First-principles data

Compound; Symmetry; System; Functional; Remark; Surface energy γ [J m-2]
BaAl2Ge2; I4/mmm; (100) surface, 6.4 Å film; DFT (LDA); doubtful: it includes the strain energy of another functional's geometry; 0.9